Computed values

At the PBEsol level, La6Ga24Sb29 (P-3m1) shows a shear modulus of 27 GPa and a Young's modulus of 70 GPa.